Computed values

trigonal BaH3N3Sr5 [P31m] / WC (remark: doubtful: it includes the strain energy of another functional's geometry) / E_mix (ref. Ba2NH and Sr2NH, both P-3m1): 2.598 meV atom⁻¹